Simulation summary

ZrNb4 (space group C2/m), on the lattice of TiNb4 by hybrid DFT (HSE06) => calculated energy gap 0.00 eV
GaAl2Te3 (space group C2/m) by LDA+SOC => calculated energy gap 1.21 eV
MgTiZnGa (space group Pmmm) by WC => calculated energy gap 0.00 eV
ordered Mg0.5Cd0.5S0.5Se0.5 (space group P3m1), at 3 GPa by M06-SX => calculated energy gap 2.44 eV